DFT results

* HfTiO (P2/m, monoclinic), 1 + 1 superlattice: TPSS calculated energy band gap 0.0 eV
* Mn2Ga2Se5, free-standing 2D crystal, two layers, turned 180°, Se over a deeper Se: HSE06 (remark: doubtful) calculated energy band gap 0.5 eV
* MoNi3Cu2Pd2 (Pmm2, orthorhombic), 1 + 1 superlattice: MS1 calculated energy band gap 0.0 eV
* NaPoSe2 (I41/amd): HSE06 calculated energy band gap 0.0 eV
* Ni2Al (I4/mcm, tetragonal): HSE06 calculated energy band gap 0.0 eV
* BaSrIn2Sn2H2 (Pm, monoclinic), 1 + 1 superlattice: HSE06 calculated energy band gap 0.7 eV
* Ir2SnGe (P-6m2, hexagonal), 1 + 1 superlattice: LDA calculated energy band gap 0.0 eV
* LiPdCu6 (P4/mmm), 1 + 1 superlattice: optB88-vdW calculated energy band gap 0.0 eV